When triclinic Br4Cd2I4PbSn (P-1, triclinic) is calculated with rVV10 (remark: doubtful: it relaxed to a cell whose proportions differ from the given one's by over 8%), the Voigt–Reuss–Hill shear modulus is 7.73 GPa, the Hill Young's modulus EH is 20.38 GPa, the highest zone-center phonon frequency of the computed cell is 135.9 cm-1, the mixing energy relative to PbCdBr2I2 and SnCdBr2I2 in the C2/m structure is 0.101 meV per atom and the polycrystalline Poisson's ratio ν (Hill average) is 0.319.
When a (010)-oriented surface of orthorhombic InSb2Zr (Amm2, orthorhombic) (5.9 Å film) is calculated with r²SCAN, the mean NN distance is 2.896 Å, the height difference between the highest and lowest nuclei in the film is 4.648 Å and the smallest interatomic separation is 2.820 Å.
We ran PET-OMat-S (machine-learned potential) on a (010)-oriented surface of orthorhombic Al2CoNi2Ti (Cmmm, orthorhombic) (12.4 Å film) and found that its surface energy γ is 1.38 J/m2.
When a Pt substitutional on Ag in triclinic Ag2Au4Pd5 (P-1, triclinic) (1 in 6) is calculated with SG4 (remark: doubtful: it includes the strain energy of another functional's geometry), the substitution energy E_sub is 0.35 eV.
We ran HSE on a Cl substitutional on Br in tetragonal Br2HK (I4/mcm, tetragonal) (1 in 16) and found that its calculated max. energy gap near EF is 5.481 eV and its calculated energy of the lowest unoccupied state relative to the highest occupied state is 5.481 eV.
We ran r²SCAN on a neutral Ge interstitial in Ge2C (I41/amd) (30-atom cell) and found that its near-Fermi-level density of states (DOS, window half-width ≈ 0.4 eV) is 0.128 states/eV per atom.
We ran HSE on Nb substituting for Sb (6-fold site) in Sb4Te3 (R-3m) (1 in 28) and found that its maximum site-projected spin moment is 1.958 μ_B.
We ran HSE06+D3 on monoclinic HfSSe5SnTi (Cm, monoclinic) and found that its cell volume per atom is 24.7 Å³/atom.
We ran HSEsol on a (100)-oriented surface of monoclinic F2O2Rb (C2/m, monoclinic) (10.0 Å film) and found that its near-Fermi-level density of states (DOS, window half-width ≈ 0.2 eV) is 0.489 states/eV per atom.
When monoclinic AlAsGa4N2P2 (Pm, monoclinic) is calculated with r²SCAN, the heat of formation is -0.35 eV/atom.
We ran r²SCAN on a (0001)-oriented surface of trigonal N3U2 (P-3m1, trigonal) (5.7 Å film) and found that its WF is 4.02 eV.
We ran HSE on monoclinic Ge2SbTe3 (P21/m, monoclinic) and found that its near-Fermi-level density of states (DOS, window half-width ≈ 0.4 eV) is 0.213 states/eV per atom.